crystal	case	method	remark	quadrupole coupling C_Q of ⁶⁷Zn [MHz]
amorphous InGaZnO4 of low density (5.53 g/cm³)	Zn atom (bonded to 4 O at 1.92 to 2.04 Å), defect-free, quenched sample 2	LAK on r2SCAN geometries	such values missed their lab check; a learned potential made the glass	17.8